{"compound": "Zr3PbO", "space_group": "Cmcm", "system": "(010) surface, ending in half a plane of Pb over 2 Zr", "method": "r2SCAN", "work function φ [eV]": 4.37}
{"compound": "Sr2InAlS5", "space_group": "Cmc21", "system": "(100) surface, ending in Sr2InAlS5 over Sr2InAlS5, from the bulk band edges", "method": "HSE06", "valence band maximum below the vacuum level [eV]": 5.93}
{"compound": "pyrite-type silicon diphosphide", "system": "isolated Ru impurity", "method": "r2SCAN", "remark": "it replaces Si; with a chemical potential of -0.43 eV for the replaced atom", "solution energy relative to the elemental solute [eV]": -1.90}
{"compound": "CrSi2-type niobium digermanide", "system": "isolated As impurity", "method": "r2SCAN", "remark": "it replaces Ge", "enthalpy of solution at saturation [eV]": 0.56, "solute-induced volume change [Å³ per solute atom]": 0.5}
{"compound": "silicon monosulfide", "space_group": "Cmc2₁, orthorhombic", "method": "r2SCAN+rVV10", "stacking period per layer in the parent crystal [Å]": 6.79, "shortest interatomic distance between layers [Å]": 3.75}
{"compound": "InTaₓNb₁₋ₓO₄ (x = 0.9)", "space_group": "P2/c, monoclinic", "system": "disordered solid solution", "method": "r2SCAN", "volume per atom [Å³/atom]": 12.1}
{"compound": "terbium(III) sulfide", "space_group": "Pnma, orthorhombic", "system": "nitrogen incorporated on the sulfur sublattice (NS), 4c site (0.12, 0.25, 0.94)", "method": "r2SCAN with HSE06 band edges", "remark": "4f levels left out", "(+/−) level relative to the valence band maximum [eV]": 0.85, "(+/−) level's depth below the conduction band minimum [eV]": 0.47}
{"compound": "HoCuAl(101̄0) slab", "space_group": "P6̄2m, hexagonal", "system": "outermost layer Ho, subsurface Cu", "method": "r2SCAN", "surface relaxation Δz of the outer Ho atoms (relative to the slab center, outward positive) [Å]": -0.14}